DFT results

PET-OMat-S (machine-learned potential) run on hexagonal AgLa2Si3 [P-6m2] (remark: without LO-TO splitting) finished: highest zone-center phonon = 311 cm-1
r2SCAN+D3(BJ)-ATM run on tetragonal Cu2LaLuO2Te2 [P4mm] (remark: without LO-TO splitting) finished: highest zone-center phonon = 460 cm-1